Computed values

According to DFT-PBEsol, a (112̄0) slab of NdKTe₂ (space group R3̄m, rhombohedral) (slab thickness = 4.6 Å) has a magnetic moment of 0.75 μB/atom. According to DFT-PBEsol, Ni₂CoRu (space group Cm, monoclinic) has a magnetic moment of 0.53 μB/atom. At the PW91 level, the (111) surface of bcc Fe (space group Im-3m) (12.2 Å film) shows a magnetic moment of 2.50 μB/atom. At the WC level, a (111) slab of L12 Ni₃Pt (slab thickness = 8.4 Å) shows a magnetic moment of 0.63 μB/atom. At the DFT-PBEsol level, a (112̄0) slab of Co₃Ge₂ (space group P6̄m2, hexagonal) (slab thickness = 7.7 Å) shows a magnetic moment of 0.47 μB/atom. At the DFT-PBE level, a (111) slab of Cu3Au-type MnNi₃ (slab thickness = 6.1 Å) shows a magnetic moment of 1.32 μB/atom. At the DFT (LDA) level, the (100) surface of Cu2Sb-type MnAlGe (space group P4/nmm) (3.8 Å film) shows a magnetic moment of 1.05 μB/atom. According to DFT (LDA), Co₂Fe (space group P3̄m1, trigonal) has a magnetic moment of 1.64 μB/atom. At the DFT-PBE level, the (110) surface of MoOS (space group F-43m) (7.8 Å film) (remark: doubtful: the cells may differ in a second way, such as a distortion that only some of them made, so their differences needn't come from the stated change) shows a magnetic moment of 0.20 μB/atom. According to DFT-PBEsol, Ni₄PtPdFe₂ (space group Pmm2, orthorhombic) has a magnetic moment of 1.18 μB/atom. At the DFT-HSE06 level, a nanosheet of MnPSe₃ shows a magnetic moment of 1.00 μB/atom. According to LDA (VWN), a (10-10) film of CrTe (about 10 Å thick, with S for the outermost Te) has a magnetic moment of 1.82 μB/atom.